DFT results

Mg4Co3IrSn4 (I-42m, #121) by vdW-DF-cx+SOC (remark: doubtful: it includes the strain energy of another functional's geometry) → mixing enthalpy with respect to P4/nmm MgCoSn and P4/nmm MgIrSn 1.508 meV/atom